{"compound": "the aqueous cleavage of the Sn-N bond of SnF3-NHSn(OH)3 (a cluster model of the oxidised surface of a nitride of Sn) by OH⁻", "system": "3 further explicit waters, etchant at 1 mol/L, hydrolysis", "method": "ωB97M-V/SMD//B3LYP-D4", "remark": "this method missed its lab check; the change with temperature is unreliable; rough, as its top isn't a saddle; the metal has fewer neighbors than in many solids, so may react far more easily than its film; the metal may hold too few waters; ωB97M-V's barriers on metals are below measured ones; forms with a further bridge, which can be much lower, were left out", "overall free-energy barrier ΔG‡ (80 °C, largest climb from the reactants or any earlier minimum) [kJ/mol]": 91.7, "per-bond log10 TST rate (rate in s⁻¹) for 1 M etchant at T = 80 °C": -0.7}
{"compound": "ZB AlN containing 12.5% zinc and 12.5% tin (cation basis)", "system": "zero pressure, one Al36Zn6Sn6N48 SQS", "method": "r²SCAN", "remark": "the same calculation in HSE06 missed its lab check", "calculated energy gap (counting any defect levels) [eV]": 2.06}
{"compound": "a-SiC:H (42 at.% H, Si40C44H60)", "system": "reaction Si-Si + CH3OH → Si-OCH3 + H-Si of one molecule with one Si-Si bond, at a 2.47 Å bond chosen as representative, where the Si under attack is bound to 3 C and 1 Si and the departing Si to 3 C and 1 Si, the latter's back bonds at 101°, 110° and 119° to the bond", "method": "PBE0-D3(BJ) on r2SCAN+rVV10 geometries", "remark": "the glass is a bond-switching model", "calculated gamma-point energy gap of the simulation cell before exposure to the molecule [eV]": 4.67, "calculated band gap E_g of the simulation cell (Γ point, pre-reactive complex) [eV]": 4.72, "calculated Γ-point band gap of the cell at the transition state [eV]": 4.32, "calculated Γ-point electronic gap of the cell in the reaction's final state [eV]": 4.76}
{"compound": "3R-MoS2", "space_group": "R3m", "system": "Gd on Mo's site", "method": "DD-RSH-CAM", "remark": "a charge may not be stable; this method missed its lab check", "lowest stable charge state [e]": -3}
{"compound": "non-defective Al-O bond near the Al2O3-on-GaN(0001) interface", "system": "1.1 Å into the amorphous Al2O3 from interface 2, the N face, (000-1), of GaN against Al2O3, total charge 0, reaction: among the atoms of Al-O + HF, a step that breaks Al-O and O-H and forms Al-O and O-H", "method": "r²SCAN", "remark": "one path at one site in one model; a more direct path may be much lower; more than one step, with one saddle converged; not checked against measurements", "TS energy referenced to the separated reactants, neutral site and gas-phase HF [eV]": 2.24}
{"compound": "the reaction Rh(acac)(cod)* → Rh(CH3C(O)CHC(CH2)O)(cod)* + H* on Rh(100)", "system": "acac: acetylacetonate, cod: 1,5-cyclooctadiene", "method": "harmonic transition-state theory on r2SCAN+rVV10//rev-vdW-DF2", "remark": "the same calculation in rev-vdW-DF2 missed its lab check on barriers; a bond is so stretched that an adsorbate may be little more than its pieces", "log10 of the backward rate constant in site⁻¹ s⁻¹ at 300 °C and unit coverages": 4.5}
{"compound": "hydroxylated (-111) surface of monoclinic ZrO2 with 4.5 bridging OH groups per nm²", "system": "Cl atom (bonded to Mo, and to Zr of the surface; one of 2 alike) of intact adsorbed MoOCl4, coverage 0.75 × 10¹⁴ cm⁻²", "method": "r2SCAN on r2SCAN+rVV10 geometries", "remark": "a bond of the surface opens", "ground-state q_Bader(Cl) [e]": -0.66, "Bader charge on Cl in the core-hole state, including the charge of the hole [e]": 0.03, "Bader electron gain ΔN of the adsorbate in response to core ionization (overestimates the transferred charge)": 0.21, "spread of the Cl 2p3/2 initial-state shifts across like atoms (highest minus lowest) [eV]": 0.35}
{"compound": "reaction Al(CH3)2Cl* → Al(CH3)2* + Cl* on Al-terminated RuAl(100) precovered with 1.9 chd per nm²", "system": "1.61 nm² cell, chd: 1,3-cyclohexadiene", "method": "RPBE//rev-vdW-DF2", "remark": "the clean surface's cell may differ in width", "TS energy shift, covered minus clean surface, gas-referenced [eV]": 0.42}
{"compound": "wurtzite ZnO", "space_group": "P6_3mc", "system": "Cu_Zn–Na_Zn pair, charge -1, spin 1/2, about Cs symmetry, nucleus: Zn with 4 O at 1.92 to 1.98 Å, 3.2 Å from the atom with the most spin, mean of 2 alike", "method": "DD-PBE0 on HSE06 geometries", "remark": "the isotropic part lacks core polarization", "isotropic part of the zinc-67 hyperfine coupling [MHz]": -2.43, "axial hyperfine parameter b(⁶⁷Zn) (where A∥ = a + 2b) [MHz]": -0.33}
{"compound": "a free-standing (-111) film of 6 cation layers cut from monoclinic (P21/c) ZrO2", "system": "bare, doped with 1 Y for Zr and 1 interstitial H per 44 Å² cell, dopants in the middle layers", "method": "r2SCAN+rVV10", "remark": "not checked against measurements; the k-mesh can miss a band edge", "ionization energy of the surface with the higher vacuum level [eV]": 6.84, "lower of the two faces' vacuum levels minus the valence band edge energy [eV]": 6.70, "EA (higher-vacuum-level surface) [eV]": 2.94, "electron affinity E_ea of the termination with the lower vacuum energy [eV]": 2.80, "calculated energy gap (counting any surface states) [eV]": 3.90}
{"compound": "SiCl2OH on Si-terminated Mo3Si(110) with 11.8 O atoms per nm² preadsorbed", "system": "cell cross-section 1.35 nm^2", "method": "rev-vdW-DF2", "remark": "the surface itself rearranges; the layer rearranges into a lower form than its reference", "shortest Si-Mo distance (adsorbate Si, surface Mo) [angstrom]": 2.55, "shortest silicon-silicon bond from adsorbate to surface [angstrom]": 2.81, "shortest Cl-Si distance (adsorbate Cl, surface Si) [angstrom]": 2.33, "O-H bond length of the adsorbed species [angstrom]": 0.97, "O-Si bond length of the adsorbed species [angstrom]": 1.64, "longest Si–Cl bond in the adsorbed species [angstrom]": 2.29}
{"compound": "V_Ge near the pseudomorphic Ge/Si(001) interface", "system": "5.1 Å on the Ge side of interface 1, site bonded to 4 Ge atoms", "method": "HSE", "remark": "one site in one model; this method missed its lab check", "Fermi-contact term A_iso for Ge-73, atom of highest spin density, q = -1 [MHz]": -221.0}
{"compound": "4H-SiC", "system": "Mg_Si–F_i pair, Si_k site, net magnetic moment 1 μB when the charge is 0 and 0 μB when it is -1", "method": "HISS", "remark": "such values missed their lab check", "spectral width of the emission at T = 0 K (e⁻ capture, initial q = 0) [eV]": 0.36, "emission linewidth at 0 K for hole capture by the -1 charge state [eV]": 0.34}
{"compound": "amorphous InGaZnO_x (In/Ga/Zn molar ratio 3/2/1)", "system": "O atom (neighbours Ga at 1.88 Å (which has 4 O), Ga at 1.93 Å (4 O), In at 2.13 Å (6 O); 1.45 Å from the defect) at an O vacancy (charge +2; the missing O was bonded to 1 In and 2 Ga; nearest metals Ga at 1.7 Å, In at 2.3 Å, Ga at 2.9 Å, Ga at 3.0 Å and In at 3.5 Å)", "method": "r²SCAN", "remark": "such values missed their lab check; a learned potential made the glass", "C_Q(¹⁷O) [MHz]": 6.35, "quadrupolar asymmetry": 0.54}
{"compound": "layered hexagonal (held flat) AlN with B on 12.5% of the cation sites and Gd on 12.5% of the cation sites", "system": "stress-free, one quasi-random Al36B6Gd6N48 cell", "method": "r2SCAN+rVV10", "remark": "not checked against measurements", "lattice parameter a [angstrom]": 3.377, "cell length c [angstrom]": 4.315}
{"compound": "Ge(100)-(2×1) with coadsorbed OH and H (one pair per dimer, all OH along one edge of the dimer row)", "system": "band of the N-C stretch of CH3 bonded to N (mixed with the C-C stretch of CH3 bonded to C; the lower in wavenumber of 2 such; one mode per cell) at the reacting site after the step O-H* + Hf(NEtMe)4 → O-Hf(NEtMe)3* + HNEtMe, supercell cross-section 1.3 nm²", "method": "GGA-PBEsol", "remark": "the product may have lower forms", "mean bond distance of the stretching bonds [angstrom]": 1.450}